Relaxed structures from a DFT study of the reaction Si-O-H* + InMe3 → Si-O-InMe2* + CH4 (next cycle's ligand exchange; following O-H* + SiCl4 → O-SiCl3* + HCl and then O-SiCl3* + H2O → O-SiCl2(OH)* + HCl and then O-SiCl2(OH)* + H2O → O-SiCl(OH)2* + HCl and then O-SiCl(OH)2* + H2O → O-Si(OH)3* + HCl; the grafted Si is bonded to one O of the surface) on α-cristobalite SiO2(101) with 4.9 single silanols per nm²

They can include metastable forms, forms that only their symmetry keeps from distorting, and reference structures, such as a clean host or a free molecule. Many lattices were held, and may come from another functional. Learned potentials proposed many of the starting structures, and made any amorphous part.

A slab (2 C, 23 H, 1 In, 67 O and 33 Si atoms), relaxed in r2SCAN+rVV10 with the first 40 atoms held:
126
Lattice="12.8567 0 0 -2.0524 12.6918 0 0 0 27.5" pbc="T T F"
H 7.08 2.814 6
H 3.353 5.987 6
H -0.375 9.16 6
H 8.755 12.333 6
H 1.73 0.184 6.474
H 10.859 3.357 6.474
H 7.132 6.53 6.474
H 3.405 9.703 6.474
O 5.86 1.102 7.332
O 2.133 4.275 7.332
O 11.262 7.448 7.332
O 7.535 10.621 7.332
Si 6.589 2.542 7.355
Si 2.862 5.715 7.355
Si -0.866 8.888 7.355
Si 8.264 12.061 7.355
Si 2.254 0.294 7.843
O 9.266 0.518 7.774
Si 11.383 3.467 7.843
O 5.539 3.691 7.774
Si 7.656 6.64 7.843
O 1.812 6.864 7.774
Si 3.929 9.813 7.843
O 10.942 10.037 7.774
O 0 2.816 7.898
O 9.129 5.989 7.898
O 5.402 9.162 7.898
O 1.675 12.335 7.898
Si 5.232 0.017 8.345
O 2.383 1.84 8.29
Si 1.505 3.19 8.345
O 11.512 5.013 8.29
Si 10.634 6.363 8.345
O 7.785 8.186 8.29
Si 6.907 9.536 8.345
O 4.058 11.358 8.29
O 7.806 2.577 8.414
O 4.078 5.75 8.414
O 0.351 8.923 8.414
O 9.48 12.096 8.414
Si 9.104 1.72 8.847
Si 10.773 11.235 8.848
O 10.41 2.67 8.868
Si 5.383 4.896 8.851
O 6.683 5.853 8.863
Si 1.65 8.065 8.856
O 2.953 9.022 8.865
O -0.775 12.187 8.869
O 1.54 3.796 9.842
O 10.683 7.015 9.818
O 6.966 10.198 9.812
O 5.209 0.614 9.854
O 8.871 1.149 10.339
O 10.515 10.63 10.321
O 5.231 4.338 10.358
O 1.474 7.486 10.356
O 9.34 5.264 11.219
O 5.517 8.49 11.161
Si 6.31 9.896 11.243
Si 0.942 3.557 11.321
Si 10.053 6.717 11.266
Si 4.629 0.411 11.351
O 0.185 2.129 11.36
O 1.767 11.707 11.432
O -0.1 4.751 11.649
O 8.981 7.869 11.627
O 5.269 11.079 11.605
Si 9.468 1.306 11.834
O 3.671 1.641 11.759
Si 11.075 10.774 11.83
O 10.934 0.654 11.912
Si 5.767 4.567 11.872
Si 1.98 7.684 11.884
O -0.313 10.115 11.911
O 7.234 3.933 12.094
O 3.465 7.077 12.086
O -1.62 12.326 12.243
O 9.592 2.853 12.279
O 5.887 6.134 12.255
Si 5.002 7.481 12.328
O 2.088 9.244 12.285
O 5.872 0.422 12.399
Si 12.446 1.009 12.37
O 2.125 3.639 12.42
Si 8.788 4.252 12.366
O 11.222 6.771 12.383
O 7.463 9.897 12.374
Si 1.159 10.563 12.411
Si 5.127 12.235 12.715
O 8.47 0.496 12.824
Si -0.325 5.902 12.767
O 0.96 6.878 12.848
Si 8.77 9.017 12.751
O 10.057 9.992 12.822
Si 3.461 2.83 12.852
O 4.736 3.823 12.853
O 9.011 4.949 13.823
O 5.197 8.242 13.766
O 12.513 1.563 13.89
O 1.135 11.055 13.928
H 6.092 8.191 14.135
H 9.917 4.911 14.166
O -0.71 5.227 14.201
O 8.398 8.327 14.18
H 4.86 10.528 14.172
O 4.929 11.497 14.183
H 8.753 7.446 14.344
O 3.231 2.295 14.353
H 0.12 0.963 14.503
H -0.205 4.457 14.484
H 6.613 2.244 14.707
H 3.847 1.613 14.76
H 1.997 1.123 14.956
O 1.696 0.225 15.207
Si 0.975 11.947 15.278
O 4.303 0.217 15.448
H 8.197 1.778 15.37
C 7.133 1.869 15.592
In 4.233 12.67 16.123
H 7.002 2.588 16.402
O 0.762 10.832 16.447
H 3.629 10.177 16.911
H 0.426 11.156 17.284
C 4.25 10.943 17.381
H 5.262 10.562 17.519
H 3.826 11.172 18.36

A slab (2 C, 23 H, 1 In, 67 O and 33 Si atoms), relaxed in r2SCAN+rVV10 with the first 40 atoms held:
126
Lattice="12.8567 0 0 -2.0524 12.6918 0 0 0 27.5" pbc="T T F"
H 7.08 2.814 6
H 3.353 5.987 6
H -0.375 9.16 6
H 8.755 12.333 6
H 1.73 0.184 6.474
H 10.859 3.357 6.474
H 7.132 6.53 6.474
H 3.405 9.703 6.474
O 5.86 1.102 7.332
O 2.133 4.275 7.332
O 11.262 7.448 7.332
O 7.535 10.621 7.332
Si 6.589 2.542 7.355
Si 2.862 5.715 7.355
Si -0.866 8.888 7.355
Si 8.264 12.061 7.355
Si 2.254 0.294 7.843
O 9.266 0.518 7.774
Si 11.383 3.467 7.843
O 5.539 3.691 7.774
Si 7.656 6.64 7.843
O 1.812 6.864 7.774
Si 3.929 9.813 7.843
O 10.942 10.037 7.774
O 0 2.816 7.898
O 9.129 5.989 7.898
O 5.402 9.162 7.898
O 1.675 12.335 7.898
Si 5.232 0.017 8.345
O 2.383 1.84 8.29
Si 1.505 3.19 8.345
O 11.512 5.013 8.29
Si 10.634 6.363 8.345
O 7.785 8.186 8.29
Si 6.907 9.536 8.345
O 4.058 11.358 8.29
O 7.806 2.577 8.414
O 4.078 5.75 8.414
O 0.351 8.923 8.414
O 9.48 12.096 8.414
Si 10.776 11.241 8.85
Si 9.109 1.721 8.852
O 10.411 2.676 8.867
Si 5.379 4.893 8.856
O 6.682 5.849 8.863
Si 1.65 8.061 8.852
O 2.951 9.022 8.867
O -0.77 12.186 8.869
O 5.211 0.624 9.847
O 1.532 3.841 9.814
O 10.684 7.012 9.818
O 6.937 10.185 9.823
O 1.458 7.443 10.331
O 10.522 10.694 10.35
O 8.94 1.152 10.356
O 5.204 4.332 10.361
O 9.283 5.282 11.2
O 5.514 8.477 11.206
Si 4.624 0.412 11.339
O 0.256 2.073 11.266
Si 0.932 3.551 11.278
Si 10.036 6.715 11.258
Si 6.301 9.889 11.27
O 1.795 11.685 11.408
O -0.165 4.688 11.632
O 8.986 7.89 11.608
O 3.634 1.618 11.737
O 5.269 11.07 11.664
Si 9.482 1.345 11.873
Si 5.719 4.534 11.888
Si 1.963 7.629 11.858
O -0.31 10.151 11.94
Si 11.076 10.798 11.863
O 10.965 0.747 12.065
O 7.196 3.912 12.089
O 3.448 7.033 12.069
O 2.077 9.194 12.225
O 9.569 2.897 12.302
O 5.854 6.098 12.281
Si 4.977 7.451 12.349
O 5.871 0.446 12.378
Si 12.509 1.077 12.398
O 2.117 3.676 12.357
Si 8.737 4.28 12.36
O 11.199 6.738 12.38
O 7.473 9.899 12.384
Si 1.199 10.537 12.387
O -1.629 12.335 12.379
Si 5.119 12.263 12.738
O 8.469 0.519 12.828
Si 3.394 2.799 12.841
Si -0.356 5.848 12.75
O 0.935 6.822 12.815
Si 8.774 9.011 12.756
O 10.063 9.991 12.838
O 4.7 3.763 12.867
O 8.947 5.013 13.805
O 5.136 8.189 13.799
O -0.176 1.772 13.857
O 1.264 10.99 13.912
H 9.844 4.955 14.167
O -0.724 5.172 14.186
H 6.021 8.148 14.188
O 8.426 8.292 14.174
O 4.893 11.61 14.238
H 0.691 1.702 14.29
O 2.986 2.248 14.285
H 6.48 2.295 14.346
H 8.705 7.372 14.274
H 4.78 10.649 14.283
H -0.323 4.318 14.388
H -1.017 12.164 14.5
H 3.508 1.537 14.766
C 6.878 2.131 15.349
H 7.968 2.153 15.312
Si 1.022 11.775 15.326
O -0.525 12.314 15.314
O 4.138 0.265 15.471
H 6.529 2.942 15.991
In 6.161 0.259 16.096
O 1.237 10.733 16.562
H 0.525 10.113 16.736
H 3.858 10.5 17.179
C 4.359 11.399 17.541
H 5.415 11.196 17.72
H 3.887 11.692 18.48

A slab (2 C, 23 H, 1 In, 67 O and 33 Si atoms), relaxed in r2SCAN+rVV10 with the first 40 atoms held:
126
Lattice="12.8567 0 0 -2.0524 12.6918 0 0 0 27.5" pbc="T T F"
H 7.08 2.814 6
H 3.353 5.987 6
H -0.375 9.16 6
H 8.755 12.333 6
H 1.73 0.184 6.474
H 10.859 3.357 6.474
H 7.132 6.53 6.474
H 3.405 9.703 6.474
O 5.86 1.102 7.332
O 2.133 4.275 7.332
O 11.262 7.448 7.332
O 7.535 10.621 7.332
Si 6.589 2.542 7.355
Si 2.862 5.715 7.355
Si -0.866 8.888 7.355
Si 8.264 12.061 7.355
Si 2.254 0.294 7.843
O 9.266 0.518 7.774
Si 11.383 3.467 7.843
O 5.539 3.691 7.774
Si 7.656 6.64 7.843
O 1.812 6.864 7.774
Si 3.929 9.813 7.843
O 10.942 10.037 7.774
O 0 2.816 7.898
O 9.129 5.989 7.898
O 5.402 9.162 7.898
O 1.675 12.335 7.898
Si 5.232 0.017 8.345
O 2.383 1.84 8.29
Si 1.505 3.19 8.345
O 11.512 5.013 8.29
Si 10.634 6.363 8.345
O 7.785 8.186 8.29
Si 6.907 9.536 8.345
O 4.058 11.358 8.29
O 7.806 2.577 8.414
O 4.078 5.75 8.414
O 0.351 8.923 8.414
O 9.48 12.096 8.414
Si 9.104 1.72 8.846
Si 10.774 11.235 8.849
O 10.411 2.67 8.868
Si 5.383 4.896 8.851
O 6.683 5.853 8.864
Si 1.651 8.066 8.856
O 2.954 9.023 8.866
O -0.775 12.188 8.87
O 1.539 3.795 9.842
O 10.681 7.013 9.819
O 6.964 10.199 9.811
O 5.209 0.616 9.853
O 8.873 1.146 10.337
O 10.522 10.628 10.322
O 5.23 4.337 10.357
O 1.474 7.487 10.356
O 9.34 5.264 11.225
O 5.521 8.485 11.161
Si 6.308 9.894 11.243
Si 4.627 0.41 11.349
Si 0.939 3.558 11.321
Si 10.052 6.717 11.269
O 0.179 2.133 11.364
O 1.766 11.706 11.426
O -0.099 4.755 11.648
O 8.981 7.87 11.631
O 5.262 11.071 11.607
Si 9.467 1.303 11.833
O 3.668 1.639 11.759
Si 11.079 10.775 11.832
O 10.933 0.651 11.917
Si 5.766 4.564 11.871
Si 1.982 7.685 11.884
O -0.31 10.116 11.923
O 7.232 3.929 12.091
O 3.465 7.076 12.085
O -1.618 12.328 12.242
O 9.59 2.849 12.28
O 5.887 6.131 12.256
Si 5.003 7.478 12.328
O 2.092 9.245 12.285
O 5.87 0.419 12.398
Si 12.446 1.008 12.371
O 2.123 3.639 12.42
Si 8.786 4.248 12.368
O 11.221 6.773 12.385
O 7.463 9.901 12.372
Si 1.165 10.565 12.413
Si 5.124 12.231 12.714
O 8.469 0.489 12.819
Si -0.325 5.904 12.767
O 0.961 6.881 12.848
Si 8.769 9.022 12.752
O 10.058 9.995 12.823
Si 3.458 2.829 12.852
O 4.734 3.821 12.852
O 9.004 4.939 13.828
O 5.197 8.238 13.766
O 12.516 1.559 13.894
O 1.156 11.064 13.928
H 6.093 8.191 14.134
H 9.91 4.902 14.172
O -0.707 5.229 14.202
O 8.391 8.34 14.183
H 4.85 10.533 14.181
O 4.929 11.501 14.187
O 3.227 2.296 14.353
H 8.765 7.47 14.366
H 0.116 0.954 14.507
H -0.191 4.469 14.492
H 6.675 2.216 14.58
H 3.848 1.618 14.76
H 1.998 1.113 14.961
O 1.709 0.213 15.22
Si 0.998 11.95 15.283
O 4.318 0.23 15.448
H 8.228 1.825 15.356
C 7.151 1.901 15.512
In 6.309 0.025 16.109
H 6.957 2.662 16.271
O 0.808 10.828 16.449
H 3.668 10.256 17.019
H 0.491 11.147 17.297
C 4.297 11.043 17.441
H 5.313 10.67 17.576
H 3.894 11.321 18.416

A slab (2 C, 23 H, 1 In, 67 O and 33 Si atoms), relaxed in r2SCAN+rVV10 with the first 40 atoms held:
126
Lattice="12.8567 0 0 -2.0524 12.6918 0 0 0 27.5" pbc="T T F"
H 7.08 2.814 6
H 3.353 5.987 6
H -0.375 9.16 6
H 8.755 12.333 6
H 1.73 0.184 6.474
H 10.859 3.357 6.474
H 7.132 6.53 6.474
H 3.405 9.703 6.474
O 5.86 1.102 7.332
O 2.133 4.275 7.332
O 11.262 7.448 7.332
O 7.535 10.621 7.332
Si 6.589 2.542 7.355
Si 2.862 5.715 7.355
Si -0.866 8.888 7.355
Si 8.264 12.061 7.355
Si 2.254 0.294 7.843
O 9.266 0.518 7.774
Si 11.383 3.467 7.843
O 5.539 3.691 7.774
Si 7.656 6.64 7.843
O 1.812 6.864 7.774
Si 3.929 9.813 7.843
O 10.942 10.037 7.774
O 0 2.816 7.898
O 9.129 5.989 7.898
O 5.402 9.162 7.898
O 1.675 12.335 7.898
Si 5.232 0.017 8.345
O 2.383 1.84 8.29
Si 1.505 3.19 8.345
O 11.512 5.013 8.29
Si 10.634 6.363 8.345
O 7.785 8.186 8.29
Si 6.907 9.536 8.345
O 4.058 11.358 8.29
O 7.806 2.577 8.414
O 4.078 5.75 8.414
O 0.351 8.923 8.414
O 9.48 12.096 8.414
Si 5.382 4.895 8.846
Si 10.774 11.239 8.84
Si 9.105 1.717 8.85
O 10.409 2.673 8.866
O 6.681 5.853 8.863
Si 1.652 8.064 8.853
O 2.95 9.026 8.867
O -0.772 12.187 8.87
O 1.553 3.804 9.839
O 10.666 7.016 9.823
O 6.942 10.211 9.809
O 5.208 0.606 9.853
O 8.901 1.127 10.339
O 5.226 4.309 10.34
O 1.495 7.461 10.347
O 10.517 10.639 10.312
O 5.488 8.552 11.194
Si 0.951 3.587 11.319
O 9.328 5.316 11.276
Si 10.055 6.758 11.292
Si 6.297 9.951 11.259
Si 4.659 0.468 11.364
O 0.172 2.175 11.362
O 1.792 11.774 11.543
O -0.067 4.803 11.64
O 5.29 11.149 11.649
O 3.691 1.71 11.715
O 9.017 7.935 11.67
Si 9.496 1.312 11.835
Si 5.79 4.568 11.837
Si -1.745 10.816 11.8
O 10.963 0.658 11.945
Si 2.021 7.684 11.864
O -0.282 10.133 11.857
O 7.241 3.901 12.053
O 5.939 6.145 12.149
O 3.494 7.067 12.102
O 9.634 2.874 12.215
O 2.132 9.255 12.214
O -1.557 12.369 12.195
Si 5.042 7.474 12.322
O 5.909 0.534 12.39
Si 12.48 1.03 12.37
O 2.123 3.664 12.434
Si 8.786 4.242 12.369
O 11.25 6.807 12.386
O 7.471 9.935 12.369
Si 1.184 10.551 12.401
O 8.498 0.541 12.85
Si 3.482 2.877 12.826
O 4.739 3.888 12.848
Si -0.298 5.939 12.766
Si 8.798 9.107 12.77
O 10.097 10.073 12.819
Si 5.127 12.306 12.769
O 0.978 6.939 12.862
O 5.278 8.136 13.793
O 12.599 1.573 13.891
O 8.941 4.843 13.867
O 1.093 10.845 13.979
H 9.838 4.89 14.223
O -0.636 5.266 14.212
H 6.165 8.036 14.169
O 8.449 8.509 14.239
O 4.785 11.652 14.227
O 3.282 2.295 14.323
H -0.175 4.452 14.444
H 11.361 8.496 14.386
H 5.096 10.755 14.397
H 0.194 0.973 14.51
H 3.967 1.686 14.681
H 9.18 8.172 14.771
H 2.156 1.058 14.892
H 3.211 12.35 15.101
O 1.834 0.187 15.205
O 4.41 0.078 15.306
H 3.317 8.353 15.271
Si 1.016 11.813 15.338
C -1.354 8.434 15.467
H 2.584 6.822 15.785
H 11.225 7.438 15.817
In 0.723 8.81 15.841
C 2.638 7.892 15.99
H 10.918 9.21 15.964
O 0.869 10.779 16.523
H 3.027 8.056 16.997
